First-principles data

At the r²SCAN level, a neutral Sc-on-Y antisite (site 1 of 3) in Y5Sc3Sb8 (R-3m) (32-atom host supercell, chemical potentials taken from the elemental phases) shows a formation enthalpy of 0.48 eV.

According to PBEsol, a neutral Cu-on-Se antisite (4-fold site) in CsCuZrSe3 (Cmcm) (36-atom cell, from the pure elements) has a formation enthalpy of 3.50 eV.

According to optB88-vdW, a neutral Se-on-Te antisite (site 1 of 4) in Hf3Zr2Se6Te4 (P3m1) (45-atom cell, from the pure elements) has a formation enthalpy of -0.88 eV.

At the PBEsol+D3(BJ) level, a neutral Si self-interstitial in zinc silicon nitride (R3m) (28-atom host supercell, chemical potentials taken from the elemental phases) (remark: doubtful: it includes the strain energy of another functional's geometry) shows a formation enthalpy of 3.04 eV.

At the HSE06 level, a neutral missing Ge atom in Y4GeSnSe2 (I-4m2) (32-atom host supercell, chemical potentials taken from the elemental phases) (remark: doubtful: it includes the strain energy of another functional's geometry) shows a formation enthalpy of 2.58 eV.

At the r²SCAN+SOC level, a neutral Zn vacancy in Pd2ZnIn (Fm-3m) (32-atom cell, from the pure elements) shows a formation enthalpy of 1.26 eV.

According to optB88-vdW, a neutral N interstitial in Y4AsTe3 (Cmmm) (32-atom cell, from the pure elements) (remark: doubtful: it includes the strain energy of another functional's geometry) has a formation enthalpy of -1.46 eV.

According to PBEsol, a neutral missing P atom (site 1 of 4) in In2GaBP4 (Pm) (32-atom host supercell, chemical potentials taken from the elemental phases) (remark: doubtful: this method may have relaxed the cell to another structure than the given one) has a formation enthalpy of 0.42 eV.